Calculated properties

| Formula | Case | Functional | Shortest adsorbate–surface N–Rh distance [Å] |
|---|---|---|---|
| tBuNH2 adsorbed on bare Rh(111) | coverage 1.01 per nm², intact | vdW-DF2 | 2.26 |